Simulation summary

1. bare (110) face of W, one impact of a neutral 25 eV Ar atom, incident along the normal, on a line that passes 1.57 Å from W at the top and 1.69 Å from W at the top, slab at 0 K: r2SCAN molecular dynamics (remark: one trajectory, not a mean) kinetic energy of the remaining atoms at the end of the simulation (416 fs) 6.86 eV, rise in the system's potential energy when the run ends at 416 fs 6.38 eV, energy extracted by the damping forces emulating the rest of the solid over the whole 416 fs run 6.55 eV
2. bare Pt(111), one impact of a neutral 4 eV Xe atom, incident at 45° from the normal, on a line that passes 0.88 Å from Pt at the top and 1.29 Å from Pt at the top, slab at 0 K: r2SCAN molecular dynamics (remark: one trajectory, not a mean) kinetic energy of the remaining atoms at the end of the simulation (437 fs) 0.66 eV, rise in the system's potential energy when the run ends at 437 fs 0.82 eV, energy extracted by the damping forces emulating the rest of the solid over the whole 437 fs run 0.41 eV